compound & system & theory & remark & projectile kinetic energy at 1.3 fs [eV] & projectile kinetic energy at 24 fs [eV] & projectile kinetic energy at 44.4 fs [eV] & projectile kinetic energy at 65 fs [eV] & projectile kinetic energy at 87.6 fs [eV] & projectile kinetic energy at 93.2 fs [eV] \\
\hline
bare Pt(111) & one impact of a neutral 6.8 eV Xe atom, incident at 30° from the normal, on a line that passes 1.38 Å from Pt at the top and 1.86 Å from Pt at the top, slab at 0 K, depths below the host's highest atom, negative above it & r2SCAN molecular dynamics & one trajectory, not a mean & 6.86 & 6.91 & 6.89 & 6.48 & 3.72 & 2.96 \\